| crystal | symmetry | functional | directional harmonic mean hole mass ⟨1/mh*⟩⁻¹ [m0] |
|---|---|---|---|
| rutile-type zirconium(IV) oxide | P4_2/mnm | r2SCAN | 1.940 |